* bcc Mo Σ19 (116)[1-10] symmetric tilt grain boundary containing Hf, substituting on the most open Mo site, one solute atom per 0.61 nm²: r²SCAN (remark: this method missed its lab check) segregation energy from a substitutional site in bulk Mo (negative if bound) -1.08 eV
* reaction H2* → 2 H* on Al/Co-terminated CoAl(110) precovered with 14.3 Al per nm², 0.91 nm² cell: optB88-vdW//rev-vdW-DF2 (remark: the same calculation in rev-vdW-DF2 missed its lab check on clean surfaces' barriers; the clean surface's value is doubtful; it binds differently on the clean surface) energy of the transition state less that on the clean surface, both relative to the gas 0.61 eV
* monoclinic HfO2, W_Hf-Si_Hf complex, charge +1, C1 symmetry, local vibrational mode: the highest of 2, mainly a stretch of O-Si: HSE06 at r2SCAN's lattice (remark: its lab check passed, but had no case like this) harmonic wavenumber 948 cm-1
* a-SiO2 with 4.1 OH/nm², reaction O-H* + O-WCl5* → (O)2WCl4* + HCl (later ligand exchange; following O-H* + WCl6 → O-WCl5* + HCl; the grafted W is bonded to one O of the surface), 1.45 nm² cell: ωB97M-V//r2SCAN+rVV10 (remark: not checked against measurements; may be largely strain; one patch of a glass that a learned potential made) reaction energy (to the separated products) 0.69 eV, reaction energy (to the adsorbed products, before desorption) 0.40 eV, desorption energy of the gaseous product 0.29 eV
* NiAl [Pm-3m], Y migration by the vacancy mechanism, on Al's site, paired with a vacancy of Al: r²SCAN (remark: not checked against measurements; in the lowest pair an atom of Ni has filled the Al vacancy and left its own site empty) solute-vacancy binding energy (positive if they attract) 0.93 eV
* gaseous Nb(SiMe3)Cl4, name: tetrachloro(trimethylsilyl)niobium: G0W0@ωB97X-D3(BJ)//ωB97X-D3(BJ) (remark: not checked against measurements) binding energy of occupied level 19 (counted from the highest, with levels of like energy grouped) 24.6 eV, binding energy of occupied level 20 (counted from the highest, with levels of like energy grouped) 25.1 eV
* non-crystalline In–Ga–Zn oxide with [In]:[Ga]:[Zn] = 1:3:2, O atom (bonded to 2 Ga and 1 Zn; 2.82 Å from the defect) at interstitial H (charge +1; as a hydroxyl; nearest metals Ga at 2.3 Å, Zn at 2.4 Å, Zn at 2.4 Å, Ga at 2.7 Å and Zn at 2.7 Å): LAK on r2SCAN geometries (remark: such values missed their lab check; a learned potential made the glass) quadrupole coupling C_Q of ¹⁷O 3.90 MHz
* amorphous gallium zinc oxide with an atomic Ga:Zn ratio of 2:1, Ga atom (bonded to 4 O at 1.80 to 1.89 Å) (the lower in coupling of 2 such), defect-free, quenched sample 3: LAK on r2SCAN geometries (remark: such values missed their lab check; a learned potential made the glass) quadrupole coupling C_Q of ⁷¹Ga -16.3 MHz
* amorphous InGaZnO4 with a surface OH density of 6.9 nm⁻², band of the O-H stretch of hydrogen-bonded OH bonded to Ga and In (one mode per cell) at the reacting site before the step O-H* + O-SiMe2(NMe2)* → (O)2SiMe2* + HNMe2 (earlier: SiMe2(NMe2)2 binds at O-H and loses NMe2 as HNMe2), 1.2 nm² cell: PBEsol (remark: not checked against measurements; one small patch, and a learned potential made the glass) infrared intensity (per cell, field normal to the surface) 900 km/mol
* clean W(110) surface, C atom (bonded to H and 2 C, and to 2 W of the surface) of intact adsorbed RuCp2, coverage 0.88 per nm²: r2SCAN ΔSCF on r2SCAN+rVV10 geometries (remark: its lab check passed, but had no case like this; partly dissociated, with a bond stretched by over 18%) core-level C 1s binding energy (from the Fermi level, calibrated to one measured line) 284.40 eV
* Ge(100)-(2×1) with one OH and one H coadsorbed on each dimer in a non-alternating arrangement along the row, surface O atom (bonded to H, and to Si of the adsorbate; donating an H bond to O; 0.2 Å above the adsorbate-free surface's top heavy atom) beside reacted SiH2Cl2 (split into Cl2H2OSi (with OH from the slab, with no bond to the surface) and H (on Ge)), coverage 0.78 per nm²: r2SCAN+rVV10 (remark: other products may be lower) bond length O-H 0.99 Å, bond length O-Si (to the adsorbate) 1.61 Å, hydrogen-bond length from H to its acceptor (donated to O) 1.65 Å
* B4 ZnO, Li_i-Ag_Zn complex, charge +1, Cs symmetry, local vibrational mode: the highest of 5: r²SCAN (remark: its lab check passed, but had no case like this) harmonic wavenumber 701 cm-1, harmonic wavenumber (⁶Li in place of ⁷Li at the defect's Li) 742 cm-1